First-principles data

Formula  Symmetry  Method  Result
Fe2CoAl4  I4/mmm  DFT (r2SCAN)  energy lowering from the most stable collinear to a spiral spin structure 0.0 meV per magnetic atom; magnitude of the spin-spiral wave vector q 0 ° per nm; deviation from collinearity of the nearest mutually rotated spins in the spin spiral 0.00 °
Cu3VO6  Cmc21, #36  r2SCAN+U  energy lowering from the most stable collinear to a spiral spin structure 0.0 meV per magnetic atom; fractional lowering of the spin-twist energy by competing exchange 100 %; deviation from collinearity of the nearest mutually rotated spins in the spin spiral 0.00 °; magnitude of the spin-spiral wave vector q 0 ° per nm
CsGd2CuTe4  C2/m  DFT (r2SCAN)  energy lowering from the most stable collinear to a spiral spin structure 0.0 meV per magnetic atom; deviation from collinearity of the nearest mutually rotated spins in the spin spiral 0.00 °; magnitude of the spin-spiral wave vector q 0 ° per nm
Ba8Mn8O23  Amm2  r2SCAN+U  energy lowering from the most stable collinear to a spiral spin structure 0.0 meV per magnetic atom; fractional lowering of the spin-twist energy by competing exchange 15 %; deviation from collinearity of the nearest mutually rotated spins in the spin spiral 0.00 °; magnitude of the spin-spiral wave vector q 0 ° per nm
In3CrO6  Ia-3, #206  DFT (r2SCAN)  energy lowering from the most stable collinear to a spiral spin structure 0.0 meV per magnetic atom; magnitude of the spin-spiral wave vector q 0 ° per nm; deviation from collinearity of the nearest mutually rotated spins in the spin spiral 0.00 °
hübnerite (manganese(II) tungstate)  -  DFT (r2SCAN)  energy lowering from the most stable collinear to a spiral spin structure 0.0 meV per magnetic atom; magnitude of the spin-spiral wave vector q 0 ° per nm; deviation from collinearity of the nearest mutually rotated spins in the spin spiral 0.00 °; fractional lowering of the spin-twist energy by competing exchange 40 %
MgScCrS4  Imma  DFT (r2SCAN)  energy lowering from the most stable collinear to a spiral spin structure 0.0 meV per magnetic atom; magnitude of the spin-spiral wave vector q 0 ° per nm; deviation from collinearity of the nearest mutually rotated spins in the spin spiral 0.00 °; fractional lowering of the spin-twist energy by competing exchange 35 %
Sr3Fe2O5  Immm, #71  r2SCAN+U  energy lowering from the most stable collinear to a spiral spin structure 0.0 meV per magnetic atom; deviation from collinearity of the nearest mutually rotated spins in the spin spiral 0.00 °; magnitude of the spin-spiral wave vector q 0 ° per nm
CuMnO2  C2/m  r2SCAN+U+rVV10  energy lowering from the most stable collinear to a spiral spin structure 0.0 meV per magnetic atom; deviation from collinearity of the nearest mutually rotated spins in the spin spiral 0.00 °; magnitude of the spin-spiral wave vector q 0 ° per nm
Fe3Ir2  I4/mmm  DFT (r2SCAN)  energy lowering from the most stable collinear to a spiral spin structure 0.0 meV per magnetic atom; magnitude of the spin-spiral wave vector q 0 ° per nm; deviation from collinearity of the nearest mutually rotated spins in the spin spiral 0.00 °; fractional lowering of the spin-twist energy by competing exchange 30 %